Relaxed structures from a DFT study of these cases:
- a 2-atom Pd cluster on α-cristobalite SiO2(101) with 4.9 F per nm²
- a single Pd adatom on α-cristobalite SiO2(101) with 4.9 F per nm²
- a 3-atom Pd cluster on α-cristobalite SiO2(101) with 4.9 F per nm²
- a 4-atom Pd cluster on α-cristobalite SiO2(101) with 4.9 F per nm²
- a 5-atom Pd cluster on α-cristobalite SiO2(101) with 4.9 F per nm²
- a 6-atom Pd cluster on α-cristobalite SiO2(101) with 4.9 F per nm²

They can include metastable forms and reference structures, such as a clean host or a free molecule. Learned potentials proposed many of the starting structures, and made any amorphous part.

A slab (F8H8O56Pd2Si32, net moment 2 μB), relaxed in r2SCAN+rVV10 with the first 40 atoms held:
106
Lattice="12.8567 0 0 -2.0524 12.6918 0 0 0 26.7" pbc="T T F"
H 7.08 2.814 2
H 3.353 5.987 2
H -0.375 9.16 2
H 8.755 12.333 2
H 1.73 0.184 2.474
H 10.859 3.357 2.474
H 7.132 6.53 2.474
H 3.405 9.703 2.474
O 5.86 1.102 3.332
O 2.133 4.275 3.332
O 11.262 7.448 3.332
O 7.535 10.621 3.332
Si 6.589 2.542 3.355
Si 2.862 5.715 3.355
Si -0.866 8.888 3.355
Si 8.264 12.061 3.355
Si 2.254 0.294 3.843
O 9.267 0.518 3.774
Si 11.383 3.467 3.843
O 5.539 3.691 3.774
Si 7.656 6.64 3.843
O 1.812 6.864 3.774
Si 3.929 9.813 3.843
O 10.941 10.037 3.774
O 0 2.816 3.898
O 9.129 5.989 3.898
O 5.402 9.162 3.898
O 1.675 12.335 3.898
Si 5.232 0.017 4.345
O 2.383 1.84 4.29
Si 1.505 3.19 4.345
O 11.512 5.013 4.29
Si 10.634 6.363 4.345
O 7.785 8.186 4.29
Si 6.907 9.536 4.345
O 4.058 11.359 4.29
O 7.806 2.578 4.414
O 4.078 5.75 4.414
O 0.351 8.923 4.414
O 9.48 12.096 4.414
Si 9.104 1.719 4.847
Si 5.375 4.892 4.844
Si 1.649 8.064 4.846
Si 10.778 11.237 4.846
O 10.409 2.673 4.866
O 6.681 5.844 4.868
O 2.953 9.02 4.866
O -0.775 12.193 4.866
O 5.266 0.646 5.835
O 1.538 3.826 5.829
O 10.67 6.994 5.832
O 6.941 10.167 5.832
O 8.904 1.128 6.333
O 5.156 4.307 6.334
O 1.451 7.468 6.332
O 10.58 10.642 6.331
Si 4.737 0.356 7.331
O 0.307 2.094 7.342
Si 1.012 3.546 7.327
O 9.43 5.243 7.311
Si 10.132 6.697 7.324
O 5.664 8.434 7.303
Si 6.394 9.877 7.321
O 1.938 11.617 7.327
O 9.07 7.836 7.748
O 5.332 11.012 7.743
O 11.023 0.624 7.844
Si 9.538 1.254 7.817
O 3.693 1.511 7.76
O 7.286 3.807 7.805
Si 5.812 4.458 7.802
O -0.044 4.684 7.756
Si 2.071 7.615 7.819
Si -1.657 10.778 7.819
O 3.542 6.954 7.875
O -0.183 10.122 7.872
O 2.218 9.166 8.241
Si 12.521 0.979 8.309
O 9.658 2.801 8.264
Si 8.784 4.148 8.306
O 5.94 5.999 8.251
Si 5.046 7.335 8.303
Si 1.321 10.498 8.309
O -1.507 12.328 8.25
O 5.965 0.396 8.379
O 2.253 3.611 8.36
O 11.353 6.756 8.378
O 7.614 9.91 8.376
O 8.604 0.406 8.815
Si 3.523 2.729 8.8
O 4.852 3.657 8.841
Si -0.209 5.902 8.806
O 1.098 6.837 8.838
Si 8.914 9.056 8.796
O 10.222 9.992 8.826
Si 5.204 12.221 8.813
F 8.795 4.772 9.748
F 12.527 1.536 9.779
F 5.073 7.912 9.764
F 1.341 11.063 9.775
F 3.282 2.182 10.248
F -0.424 5.325 10.246
F 8.702 8.486 10.239
F 4.986 11.602 10.236
Pd 6.449 2.592 10.384
Pd 8.271 1.525 11.612

A slab (F8H8O56Pd2Si32, net moment 2 μB), relaxed in r2SCAN+rVV10 with the first 40 atoms held:
106
Lattice="12.8567 0 0 -2.0524 12.6918 0 0 0 26.7" pbc="T T F"
H 7.08 2.814 2
H 3.353 5.987 2
H -0.375 9.16 2
H 8.755 12.333 2
H 1.73 0.184 2.474
H 10.859 3.357 2.474
H 7.132 6.53 2.474
H 3.405 9.703 2.474
O 5.86 1.102 3.332
O 2.133 4.275 3.332
O 11.262 7.448 3.332
O 7.535 10.621 3.332
Si 6.589 2.542 3.355
Si 2.862 5.715 3.355
Si -0.866 8.888 3.355
Si 8.264 12.061 3.355
Si 2.254 0.294 3.843
O 9.267 0.518 3.774
Si 11.383 3.467 3.843
O 5.539 3.691 3.774
Si 7.656 6.64 3.843
O 1.812 6.864 3.774
Si 3.929 9.813 3.843
O 10.941 10.037 3.774
O 0 2.816 3.898
O 9.129 5.989 3.898
O 5.402 9.162 3.898
O 1.675 12.335 3.898
Si 5.232 0.017 4.345
O 2.383 1.84 4.29
Si 1.505 3.19 4.345
O 11.512 5.013 4.29
Si 10.634 6.363 4.345
O 7.785 8.186 4.29
Si 6.907 9.536 4.345
O 4.058 11.359 4.29
O 7.806 2.578 4.414
O 4.078 5.75 4.414
O 0.351 8.923 4.414
O 9.48 12.096 4.414
Si 9.104 1.72 4.846
Si 5.376 4.891 4.846
Si 1.649 8.064 4.845
Si 10.778 11.238 4.847
O 10.408 2.673 4.865
O 6.679 5.847 4.865
O 2.953 9.019 4.866
O -0.773 12.191 4.865
O 5.263 0.654 5.829
O 1.536 3.818 5.834
O 10.671 6.994 5.831
O 6.936 10.156 5.842
O 8.899 1.134 6.334
O 5.173 4.296 6.331
O 1.448 7.468 6.329
O 10.571 10.65 6.334
Si 4.714 0.37 7.317
O 0.264 2.075 7.301
Si 0.982 3.523 7.32
O 9.359 5.271 7.287
Si 10.105 6.703 7.312
O 5.638 8.449 7.335
Si 6.388 9.877 7.332
O 1.947 11.613 7.309
O 3.658 1.514 7.734
O -0.073 4.671 7.736
O 9.05 7.851 7.719
Si 9.517 1.299 7.821
Si 5.782 4.442 7.823
Si 2.053 7.611 7.822
Si -1.659 10.779 7.82
O 5.366 11.045 7.766
O 10.987 0.64 7.87
O 7.252 3.783 7.889
O 3.525 6.95 7.89
O -0.178 10.143 7.854
O 9.663 2.848 8.242
O 5.926 5.996 8.243
O 2.206 9.163 8.243
Si 12.496 0.985 8.316
Si 8.758 4.174 8.301
Si 5.029 7.327 8.318
Si 1.324 10.506 8.298
O -1.545 12.325 8.27
O 5.931 0.419 8.372
O 2.194 3.572 8.384
O 11.313 6.728 8.381
O 7.616 9.897 8.396
O 8.521 0.532 8.833
Si 3.497 2.721 8.797
O 4.799 3.664 8.831
Si -0.235 5.883 8.792
O 1.064 6.832 8.823
Si 8.928 9.036 8.812
O 10.26 9.934 8.819
Si 5.174 12.264 8.809
F 12.571 1.619 9.756
F 8.797 4.765 9.756
F 5.061 7.891 9.784
F 1.35 11.079 9.761
F 3.291 2.133 10.233
F -0.437 5.302 10.232
F 8.715 8.397 10.226
Pd 8.067 11.524 10.203
F 4.93 11.699 10.25
Pd 10.94 0.419 11.871

A slab (F8H8O56Pd2Si32), relaxed in PBEsol with the first 40 atoms held:
106
Lattice="12.8567 0 0 -2.0524 12.6918 0 0 0 26.7" pbc="T T F"
H 7.08 2.814 2
H 3.353 5.987 2
H -0.375 9.16 2
H 8.755 12.333 2
H 1.73 0.184 2.474
H 10.859 3.357 2.474
H 7.132 6.53 2.474
H 3.405 9.703 2.474
O 5.86 1.102 3.332
O 2.133 4.275 3.332
O 11.262 7.448 3.332
O 7.535 10.621 3.332
Si 6.589 2.542 3.355
Si 2.862 5.715 3.355
Si -0.866 8.888 3.355
Si 8.264 12.061 3.355
Si 2.254 0.294 3.843
O 9.267 0.518 3.774
Si 11.383 3.467 3.843
O 5.539 3.691 3.774
Si 7.656 6.64 3.843
O 1.812 6.864 3.774
Si 3.929 9.813 3.843
O 10.941 10.037 3.774
O 0 2.816 3.898
O 9.129 5.989 3.898
O 5.402 9.162 3.898
O 1.675 12.335 3.898
Si 5.232 0.017 4.345
O 2.383 1.84 4.29
Si 1.505 3.19 4.345
O 11.512 5.013 4.29
Si 10.634 6.363 4.345
O 7.785 8.186 4.29
Si 6.907 9.536 4.345
O 4.058 11.359 4.29
O 7.806 2.578 4.414
O 4.078 5.75 4.414
O 0.351 8.923 4.414
O 9.48 12.096 4.414
Si 9.107 1.722 4.855
O 10.411 2.681 4.883
Si 5.379 4.891 4.855
O 6.687 5.849 4.884
Si 1.652 8.063 4.859
O 2.961 9.021 4.884
Si 10.781 11.237 4.864
O -0.763 12.187 4.879
O 5.257 0.634 5.849
O 1.55 3.819 5.839
O 6.947 10.162 5.845
O 10.662 6.973 5.853
O 8.866 1.182 6.364
O 5.188 4.294 6.351
O 1.457 7.474 6.359
O 10.587 10.636 6.356
Si 1.018 3.508 7.343
Si 6.412 9.876 7.344
Si 4.753 0.376 7.368
O 0.289 2.08 7.356
O 9.422 5.268 7.418
Si 10.156 6.718 7.366
O 5.691 8.428 7.355
O 1.975 11.622 7.425
O 11.097 0.579 7.631
O -0.034 4.693 7.742
Si 9.623 1.216 7.803
O 3.705 1.526 7.804
Si 5.812 4.44 7.841
O 9.112 7.879 7.791
Si -1.638 10.847 7.844
O 5.34 11.013 7.766
O 7.29 3.761 7.898
O 3.564 6.949 7.904
Si 2.089 7.619 7.85
O -0.18 10.122 7.907
O 9.691 2.792 8.348
O 5.986 5.992 8.277
O 2.23 9.166 8.3
O -1.438 12.378 8.268
O 6.017 0.459 8.387
O 2.259 3.635 8.389
Si 8.774 4.15 8.377
O 11.386 6.777 8.418
Si 5.07 7.32 8.351
O 7.63 9.948 8.412
Si 1.317 10.5 8.382
Si 12.538 1.041 8.519
O 8.653 0.421 8.845
Si -0.176 5.891 8.811
Si 8.944 9.106 8.837
Si 5.231 12.245 8.811
Si 3.527 2.75 8.851
O 4.855 3.678 8.888
O 1.133 6.827 8.892
O 10.228 10.083 8.895
F 0.581 1.655 9.847
Pd 11.355 2.664 9.767
F 5.095 7.874 9.831
F 8.789 4.661 9.875
F 1.32 11.018 9.875
Pd 9.068 12.683 10.079
F 3.339 2.213 10.318
F -0.421 5.282 10.258
F 8.726 8.541 10.294
F 5.015 11.701 10.275

A slab (F8H8O56Pd2Si32), relaxed in rev-vdW-DF2 with the first 40 atoms held:
106
Lattice="12.8567 0 0 -2.0524 12.6918 0 0 0 26.7" pbc="T T F"
H 7.08 2.814 2
H 3.353 5.987 2
H -0.375 9.16 2
H 8.755 12.333 2
H 1.73 0.184 2.474
H 10.859 3.357 2.474
H 7.132 6.53 2.474
H 3.405 9.703 2.474
O 5.86 1.102 3.332
O 2.133 4.275 3.332
O 11.262 7.448 3.332
O 7.535 10.621 3.332
Si 6.589 2.542 3.355
Si 2.862 5.715 3.355
Si -0.866 8.888 3.355
Si 8.264 12.061 3.355
Si 2.254 0.294 3.843
O 9.267 0.518 3.774
Si 11.383 3.467 3.843
O 5.539 3.691 3.774
Si 7.656 6.64 3.843
O 1.812 6.864 3.774
Si 3.929 9.813 3.843
O 10.941 10.037 3.774
O 0 2.816 3.898
O 9.129 5.989 3.898
O 5.402 9.162 3.898
O 1.675 12.335 3.898
Si 5.232 0.017 4.345
O 2.383 1.84 4.29
Si 1.505 3.19 4.345
O 11.512 5.013 4.29
Si 10.634 6.363 4.345
O 7.785 8.186 4.29
Si 6.907 9.536 4.345
O 4.058 11.359 4.29
O 7.806 2.578 4.414
O 4.078 5.75 4.414
O 0.351 8.923 4.414
O 9.48 12.096 4.414
Si 9.104 1.719 4.859
O 10.411 2.681 4.894
Si 5.378 4.888 4.861
O 6.689 5.848 4.894
Si 1.651 8.061 4.865
O 2.963 9.02 4.893
Si 10.779 11.234 4.87
O -0.762 12.186 4.888
O 5.259 0.651 5.847
O 1.545 3.82 5.844
O 6.95 10.177 5.843
O 10.667 6.986 5.852
O 8.854 1.156 6.361
O 5.178 4.277 6.353
O 1.45 7.458 6.362
O 10.577 10.608 6.355
Si 1.004 3.508 7.348
O 5.691 8.415 7.32
Si 6.4 9.875 7.336
Si 4.737 0.377 7.36
O 0.273 2.076 7.37
O 9.426 5.244 7.385
Si 10.143 6.71 7.359
O 1.966 11.613 7.386
O 11.089 0.554 7.66
O -0.053 4.694 7.748
Si 9.612 1.189 7.801
O 3.678 1.52 7.803
Si 5.814 4.419 7.843
O 9.075 7.855 7.785
Si -1.639 10.81 7.843
O 5.314 11.003 7.763
O 7.292 3.73 7.887
O 3.571 6.922 7.897
Si 2.096 7.604 7.851
O -0.175 10.087 7.896
O 9.699 2.768 8.337
O 6.003 5.977 8.268
Si 5.082 7.306 8.332
O 2.252 9.159 8.288
O -1.438 12.346 8.262
O 5.994 0.452 8.396
O 2.245 3.637 8.401
Si 8.782 4.127 8.355
O 11.365 6.777 8.426
O 7.613 9.941 8.418
Si 1.325 10.488 8.359
Si 12.545 1.014 8.534
Si -0.188 5.897 8.82
Si 8.923 9.083 8.839
Si 5.21 12.233 8.818
O 8.639 0.405 8.85
Si 3.513 2.744 8.86
O 4.851 3.664 8.893
O 1.128 6.827 8.898
O 10.224 10.042 8.893
F 0.625 1.605 9.848
Pd 11.368 2.651 9.829
F 5.112 7.885 9.809
F 1.331 11.031 9.849
F 8.802 4.66 9.851
Pd 9.111 12.633 10.168
F 3.337 2.198 10.331
F -0.428 5.29 10.274
F 8.701 8.509 10.298
F 4.993 11.676 10.283

A slab (F8H8O56Pd2Si32, net moment 2 μB), relaxed in PBEsol with the first 40 atoms held:
106
Lattice="12.8567 0 0 -2.0524 12.6918 0 0 0 26.7" pbc="T T F"
H 7.08 2.814 2
H 3.353 5.987 2
H -0.375 9.16 2
H 8.755 12.333 2
H 1.73 0.184 2.474
H 10.859 3.357 2.474
H 7.132 6.53 2.474
H 3.405 9.703 2.474
O 5.86 1.102 3.332
O 2.133 4.275 3.332
O 11.262 7.448 3.332
O 7.535 10.621 3.332
Si 6.589 2.542 3.355
Si 2.862 5.715 3.355
Si -0.866 8.888 3.355
Si 8.264 12.061 3.355
Si 2.254 0.294 3.843
O 9.267 0.518 3.774
Si 11.383 3.467 3.843
O 5.539 3.691 3.774
Si 7.656 6.64 3.843
O 1.812 6.864 3.774
Si 3.929 9.813 3.843
O 10.941 10.037 3.774
O 0 2.816 3.898
O 9.129 5.989 3.898
O 5.402 9.162 3.898
O 1.675 12.335 3.898
Si 5.232 0.017 4.345
O 2.383 1.84 4.29
Si 1.505 3.19 4.345
O 11.512 5.013 4.29
Si 10.634 6.363 4.345
O 7.785 8.186 4.29
Si 6.907 9.536 4.345
O 4.058 11.359 4.29
O 7.806 2.578 4.414
O 4.078 5.75 4.414
O 0.351 8.923 4.414
O 9.48 12.096 4.414
Si 9.107 1.718 4.86
O 10.415 2.674 4.882
Si 5.377 4.891 4.858
O 6.687 5.846 4.884
Si 1.652 8.063 4.859
O 2.959 9.022 4.882
Si 10.781 11.237 4.858
O -0.768 12.195 4.882
O 5.266 0.638 5.847
O 1.539 3.823 5.84
O 10.668 6.988 5.844
O 6.939 10.163 5.843
O 8.905 1.134 6.357
O 5.156 4.313 6.36
O 1.452 7.474 6.355
O 10.583 10.647 6.353
Si 10.139 6.701 7.349
Si 6.398 9.888 7.346
Si 4.747 0.362 7.356
O 0.32 2.1 7.391
Si 1.025 3.555 7.351
O 9.434 5.245 7.359
O 5.662 8.443 7.351
O 1.94 11.623 7.381
Si 9.548 1.261 7.847
O 3.701 1.527 7.779
O 7.294 3.801 7.83
Si 5.82 4.468 7.834
O -0.037 4.697 7.777
Si 2.077 7.623 7.849
O 9.073 7.848 7.769
Si -1.65 10.785 7.848
O 5.338 11.036 7.762
O 11.035 0.62 7.869
O 3.547 6.945 7.909
O -0.177 10.111 7.905
O 9.679 2.808 8.312
O 5.958 6.009 8.299
O 2.239 9.174 8.287
O -1.484 12.334 8.294
O 5.978 0.427 8.41
Si 12.528 0.982 8.361
O 2.273 3.643 8.384
Si 8.787 4.151 8.364
O 11.364 6.781 8.407
Si 5.047 7.342 8.358
O 7.624 9.934 8.404
Si 1.323 10.5 8.366
Si 3.529 2.736 8.837
Si -0.202 5.911 8.84
Si 8.919 9.065 8.829
O 8.625 0.415 8.869
O 4.866 3.667 8.894
O 1.109 6.85 8.887
O 10.231 10.004 8.872
Si 5.212 12.235 8.855
F 12.521 1.524 9.844
F 8.794 4.772 9.816
F 5.064 7.904 9.833
F 1.33 11.047 9.846
F 3.258 2.187 10.287
F -0.426 5.332 10.287
F 8.699 8.494 10.28
F 4.976 11.592 10.274
Pd 6.419 2.613 10.358
Pd 8.13 1.546 11.707

A slab (F8H8O56Pd2Si32, net moment 2 μB), relaxed in rev-vdW-DF2 with the first 40 atoms held:
106
Lattice="12.8567 0 0 -2.0524 12.6918 0 0 0 26.7" pbc="T T F"
H 7.08 2.814 2
H 3.353 5.987 2
H -0.375 9.16 2
H 8.755 12.333 2
H 1.73 0.184 2.474
H 10.859 3.357 2.474
H 7.132 6.53 2.474
H 3.405 9.703 2.474
O 5.86 1.102 3.332
O 2.133 4.275 3.332
O 11.262 7.448 3.332
O 7.535 10.621 3.332
Si 6.589 2.542 3.355
Si 2.862 5.715 3.355
Si -0.866 8.888 3.355
Si 8.264 12.061 3.355
Si 2.254 0.294 3.843
O 9.267 0.518 3.774
Si 11.383 3.467 3.843
O 5.539 3.691 3.774
Si 7.656 6.64 3.843
O 1.812 6.864 3.774
Si 3.929 9.813 3.843
O 10.941 10.037 3.774
O 0 2.816 3.898
O 9.129 5.989 3.898
O 5.402 9.162 3.898
O 1.675 12.335 3.898
Si 5.232 0.017 4.345
O 2.383 1.84 4.29
Si 1.505 3.19 4.345
O 11.512 5.013 4.29
Si 10.634 6.363 4.345
O 7.785 8.186 4.29
Si 6.907 9.536 4.345
O 4.058 11.359 4.29
O 7.806 2.578 4.414
O 4.078 5.75 4.414
O 0.351 8.923 4.414
O 9.48 12.096 4.414
Si 9.105 1.715 4.866
O 10.417 2.673 4.892
Si 5.376 4.888 4.865
O 6.689 5.845 4.894
Si 1.65 8.06 4.865
O 2.961 9.021 4.892
Si 10.779 11.234 4.865
O -0.767 12.194 4.892
O 5.265 0.652 5.845
O 1.535 3.834 5.839
O 10.672 7.007 5.84
O 6.943 10.17 5.844
O 8.893 1.117 6.36
O 5.15 4.293 6.364
O 1.441 7.456 6.358
O 10.571 10.63 6.357
Si 4.722 0.36 7.346
Si 1 3.551 7.343
O 9.423 5.235 7.307
Si 10.119 6.703 7.337
O 5.655 8.421 7.321
Si 6.38 9.877 7.338
O 1.93 11.606 7.343
O 0.302 2.084 7.359
O 5.303 11.018 7.748
O 3.656 1.514 7.766
O 7.291 3.768 7.848
Si 5.814 4.436 7.844
O -0.077 4.686 7.769
O 9.037 7.838 7.759
O 11.021 0.587 7.875
Si 9.535 1.242 7.853
O 3.542 6.915 7.909
Si 2.07 7.599 7.855
O -0.182 10.086 7.906
Si -1.658 10.764 7.854
Si 12.522 0.969 8.348
O 9.688 2.797 8.305
Si 8.796 4.144 8.336
O 5.962 5.985 8.298
Si 5.048 7.322 8.344
O 2.242 9.157 8.282
Si 1.324 10.488 8.348
O -1.484 12.32 8.292
O 5.945 0.422 8.415
O 2.242 3.638 8.389
O 11.332 6.774 8.415
O 7.593 9.927 8.416
Si 3.5 2.724 8.834
Si -0.232 5.897 8.844
Si 8.891 9.051 8.835
Si 5.181 12.22 8.843
O 8.586 0.415 8.87
O 4.855 3.632 8.9
O 1.09 6.83 8.888
O 10.213 9.985 8.875
F 12.523 1.539 9.827
F 8.817 4.788 9.784
F 5.072 7.914 9.813
F 1.342 11.064 9.825
F 3.236 2.153 10.283
F -0.458 5.306 10.291
F 8.672 8.463 10.284
F 4.948 11.594 10.274
Pd 6.438 2.689 10.629
Pd 8.243 1.677 11.968

A slab (F8H8O56Pd3Si32), relaxed in r2SCAN+rVV10 with the first 40 atoms held:
107
Lattice="12.8567 0 0 -2.0524 12.6918 0 0 0 26.7" pbc="T T F"
H 7.08 2.814 2
H 3.353 5.987 2
H -0.375 9.16 2
H 8.755 12.333 2
H 1.73 0.184 2.474
H 10.859 3.357 2.474
H 7.132 6.53 2.474
H 3.405 9.703 2.474
O 5.86 1.102 3.332
O 2.133 4.275 3.332
O 11.262 7.448 3.332
O 7.535 10.621 3.332
Si 6.589 2.542 3.355
Si 2.862 5.715 3.355
Si -0.866 8.888 3.355
Si 8.264 12.061 3.355
Si 2.254 0.294 3.843
O 9.267 0.518 3.774
Si 11.383 3.467 3.843
O 5.539 3.691 3.774
Si 7.656 6.64 3.843
O 1.812 6.864 3.774
Si 3.929 9.813 3.843
O 10.941 10.037 3.774
O 0 2.816 3.898
O 9.129 5.989 3.898
O 5.402 9.162 3.898
O 1.675 12.335 3.898
Si 5.232 0.017 4.345
O 2.383 1.84 4.29
Si 1.505 3.19 4.345
O 11.512 5.013 4.29
Si 10.634 6.363 4.345
O 7.785 8.186 4.29
Si 6.907 9.536 4.345
O 4.058 11.359 4.29
O 7.806 2.578 4.414
O 4.078 5.75 4.414
O 0.351 8.923 4.414
O 9.48 12.096 4.414
Si 9.104 1.719 4.846
Si 5.378 4.892 4.846
Si 1.649 8.064 4.846
Si 10.778 11.237 4.846
O 10.409 2.673 4.867
O 6.68 5.849 4.866
O 2.953 9.02 4.867
O -0.774 12.192 4.867
O 5.258 0.644 5.836
O 1.539 3.821 5.835
O 10.659 6.987 5.836
O 6.934 10.17 5.832
O 8.899 1.131 6.333
O 5.188 4.3 6.334
O 1.446 7.466 6.33
O 10.575 10.639 6.329
Si 4.707 0.356 7.324
O 0.238 2.095 7.294
Si 0.967 3.536 7.316
O 9.375 5.253 7.312
Si 10.102 6.697 7.324
O 5.632 8.445 7.292
Si 6.372 9.882 7.317
O 1.899 11.62 7.313
O 3.668 1.52 7.744
O -0.077 4.692 7.727
O 9.053 7.852 7.736
O 5.312 11.022 7.738
Si 9.518 1.266 7.823
Si 5.797 4.464 7.826
Si 2.055 7.615 7.821
Si -1.674 10.785 7.821
O 10.992 0.61 7.872
O 7.257 3.794 7.913
O 3.526 6.953 7.89
O -0.205 10.119 7.89
O 5.939 6.017 8.239
O 2.2 9.17 8.237
O -1.519 12.339 8.234
Si 12.497 0.983 8.296
O 9.649 2.812 8.265
Si 8.769 4.156 8.336
Si 5.033 7.343 8.301
Si 1.302 10.501 8.308
O 5.92 0.386 8.386
O 2.169 3.562 8.395
O 11.318 6.748 8.385
O 7.584 9.911 8.381
O 8.563 0.431 8.811
Si 3.494 2.741 8.779
O 4.767 3.718 8.82
Si -0.235 5.897 8.794
O 1.07 6.837 8.828
Si 8.892 9.064 8.793
O 10.193 10.01 8.825
Si 5.174 12.238 8.796
F 12.541 1.562 9.757
F 8.854 4.787 9.772
F 5.07 7.929 9.76
F 1.341 11.074 9.771
F 3.334 2.177 10.247
F -0.437 5.305 10.23
F 8.687 8.483 10.233
F 4.979 11.601 10.234
Pd 5.641 2.69 11.333
Pd 7.426 0.959 11.617
Pd 7.79 3.265 12.319

A slab (F8H8O56Pd3Si32), relaxed in r2SCAN+rVV10 with the first 40 atoms held:
107
Lattice="12.8567 0 0 -2.0524 12.6918 0 0 0 26.7" pbc="T T F"
H 7.08 2.814 2
H 3.353 5.987 2
H -0.375 9.16 2
H 8.755 12.333 2
H 1.73 0.184 2.474
H 10.859 3.357 2.474
H 7.132 6.53 2.474
H 3.405 9.703 2.474
O 5.86 1.102 3.332
O 2.133 4.275 3.332
O 11.262 7.448 3.332
O 7.535 10.621 3.332
Si 6.589 2.542 3.355
Si 2.862 5.715 3.355
Si -0.866 8.888 3.355
Si 8.264 12.061 3.355
Si 2.254 0.294 3.843
O 9.267 0.518 3.774
Si 11.383 3.467 3.843
O 5.539 3.691 3.774
Si 7.656 6.64 3.843
O 1.812 6.864 3.774
Si 3.929 9.813 3.843
O 10.941 10.037 3.774
O 0 2.816 3.898
O 9.129 5.989 3.898
O 5.402 9.162 3.898
O 1.675 12.335 3.898
Si 5.232 0.017 4.345
O 2.383 1.84 4.29
Si 1.505 3.19 4.345
O 11.512 5.013 4.29
Si 10.634 6.363 4.345
O 7.785 8.186 4.29
Si 6.907 9.536 4.345
O 4.058 11.359 4.29
O 7.806 2.578 4.414
O 4.078 5.75 4.414
O 0.351 8.923 4.414
O 9.48 12.096 4.414
Si 9.106 1.72 4.845
Si 5.376 4.892 4.845
Si 1.649 8.065 4.845
Si 10.779 11.239 4.846
O 10.408 2.676 4.866
O 6.68 5.847 4.866
O 2.953 9.019 4.866
O -0.773 12.191 4.865
O 5.268 0.646 5.835
O 1.53 3.813 5.836
O 10.66 6.997 5.832
O 6.931 10.162 5.836
O 8.915 1.128 6.332
O 5.173 4.294 6.329
O 1.446 7.465 6.328
O 10.575 10.649 6.332
Si 4.696 0.36 7.315
O 0.249 2.079 7.315
Si 0.975 3.522 7.324
O 9.363 5.27 7.294
Si 10.103 6.706 7.317
O 5.629 8.445 7.313
Si 6.381 9.874 7.324
O 1.916 11.611 7.296
O 3.653 1.515 7.732
O -0.072 4.678 7.737
O 9.04 7.842 7.743
O 5.34 11.033 7.748
Si 9.523 1.288 7.824
Si 5.781 4.44 7.821
Si 2.053 7.61 7.819
Si -1.664 10.781 7.821
O 10.984 0.621 7.913
O 7.253 3.781 7.889
O 3.522 6.947 7.892
O -0.19 10.128 7.873
O 9.664 2.84 8.242
O 5.924 5.993 8.242
O 2.205 9.163 8.237
Si 12.496 0.981 8.333
Si 8.761 4.167 8.3
Si 5.03 7.327 8.307
Si 1.315 10.501 8.296
O -1.537 12.325 8.268
O 5.897 0.381 8.396
O 2.192 3.574 8.384
O 11.314 6.737 8.382
O 7.594 9.899 8.385
O 8.495 0.542 8.817
Si 3.494 2.722 8.795
O 4.8 3.66 8.829
Si -0.235 5.889 8.793
O 1.063 6.838 8.826
Si 8.902 9.062 8.795
O 10.239 9.945 8.809
Si 5.171 12.256 8.782
F 12.576 1.603 9.773
F 8.794 4.753 9.758
F 5.068 7.9 9.771
F 1.359 11.077 9.758
F 3.293 2.132 10.232
F -0.441 5.313 10.234
F 8.708 8.424 10.233
F 5.002 11.693 10.249
Pd 7.283 12.193 11.376
Pd 9.081 10.466 11.624
Pd 11.483 0.071 12.36

A slab (F8H8O56Pd3Si32), relaxed in r2SCAN+rVV10 with the first 40 atoms held:
107
Lattice="12.8567 0 0 -2.0524 12.6918 0 0 0 26.7" pbc="T T F"
H 7.08 2.814 2
H 3.353 5.987 2
H -0.375 9.16 2
H 8.755 12.333 2
H 1.73 0.184 2.474
H 10.859 3.357 2.474
H 7.132 6.53 2.474
H 3.405 9.703 2.474
O 5.86 1.102 3.332
O 2.133 4.275 3.332
O 11.262 7.448 3.332
O 7.535 10.621 3.332
Si 6.589 2.542 3.355
Si 2.862 5.715 3.355
Si -0.866 8.888 3.355
Si 8.264 12.061 3.355
Si 2.254 0.294 3.843
O 9.267 0.518 3.774
Si 11.383 3.467 3.843
O 5.539 3.691 3.774
Si 7.656 6.64 3.843
O 1.812 6.864 3.774
Si 3.929 9.813 3.843
O 10.941 10.037 3.774
O 0 2.816 3.898
O 9.129 5.989 3.898
O 5.402 9.162 3.898
O 1.675 12.335 3.898
Si 5.232 0.017 4.345
O 2.383 1.84 4.29
Si 1.505 3.19 4.345
O 11.512 5.013 4.29
Si 10.634 6.363 4.345
O 7.785 8.186 4.29
Si 6.907 9.536 4.345
O 4.058 11.359 4.29
O 7.806 2.578 4.414
O 4.078 5.75 4.414
O 0.351 8.923 4.414
O 9.48 12.096 4.414
Si 9.103 1.719 4.844
Si 5.379 4.892 4.848
Si 1.649 8.064 4.846
Si 10.778 11.237 4.846
O 10.408 2.673 4.867
O 6.68 5.85 4.863
O 2.953 9.02 4.866
O -0.774 12.192 4.867
O 5.255 0.644 5.834
O 1.529 3.812 5.838
O 10.672 7.002 5.829
O 6.929 10.167 5.834
O 8.897 1.125 6.33
O 5.203 4.288 6.328
O 1.444 7.471 6.332
O 10.57 10.643 6.331
Si 4.682 0.377 7.319
O 0.196 2.109 7.306
Si 0.952 3.539 7.32
O 9.35 5.29 7.279
Si 10.097 6.725 7.308
O 5.588 8.486 7.315
Si 6.358 9.905 7.32
O 1.896 11.628 7.317
O 3.625 1.527 7.715
O -0.088 4.707 7.717
O 9.047 7.88 7.71
O 5.334 11.082 7.729
Si 9.498 1.282 7.822
Si 5.779 4.464 7.835
Si 2.039 7.625 7.828
Si -1.688 10.796 7.825
O 10.959 0.604 7.907
O 7.255 3.807 7.937
O 3.505 6.962 7.915
O -0.218 10.137 7.904
O 9.666 2.841 8.218
O 5.927 6.035 8.182
O 2.184 9.179 8.243
O -1.545 12.35 8.239
Si 12.469 0.992 8.309
Si 8.776 4.174 8.284
Si 5.016 7.351 8.308
Si 1.293 10.515 8.312
O 5.89 0.426 8.389
O 2.144 3.562 8.404
O 11.292 6.749 8.39
O 7.57 9.923 8.388
O 8.498 0.543 8.841
Si 3.47 2.73 8.787
O 4.754 3.685 8.788
Si -0.251 5.904 8.79
O 1.042 6.857 8.832
Si 8.878 9.075 8.784
O 10.177 10.022 8.832
Si 5.151 12.28 8.796
F 8.932 4.778 9.75
F 12.515 1.565 9.772
F 5.079 7.922 9.773
F 1.335 11.085 9.777
F 3.287 2.114 10.219
F -0.456 5.306 10.224
F 8.672 8.456 10.212
F 4.947 11.69 10.234
Pd 6.996 5.245 11.105
Pd 5.88 3.124 11.761
Pd 4.796 5.277 12.157
